Simulation summary

titanium at the Σ7 (321)[-111] symmetric tilt grain boundary in fcc rhodium, substituting for Rh 1.9 Å from the boundary plane, one solute atom per 0.81 nm²
functional: r2SCAN
remark: this method missed its lab check
segregation energy from a substitutional site in bulk Rh (negative if bound): -0.02 eV